Calculated properties

1. a free-standing (-111) film of 6 cation layers cut from monoclinic (P21/c) ZrO2, with 2 H2O taken up on each face, doped with 1 Si for Zr per 44 Å² cell, dopants in the second cation layer: one-shot HSE06 on r2SCAN+rVV10 orbitals and geometries (remark: not checked against measurements; sensitive to the arrangement of H; the k-mesh can miss a band edge) E_vac − E_VBM at the surface closest to the dopants 6.79 eV, far-side ionization potential (IP) 7.37 eV, surface electron affinity on the side of the slab closer to the dopants 1.45 eV, χ (surface far from the dopants) 2.03 eV, theoretical band gap (counting any surface states) 5.35 eV